First-principles data

Al2CuPt3 [P3m1] by EAM (force field) (remark: doubtful: it relaxed to a cell whose proportions differ from the given one's by over 8%) → volume 14.6 Å^3/atom
ZnMo6Si [Pm-3] by hybrid DFT (HSE06) → volume 14.5 Å^3/atom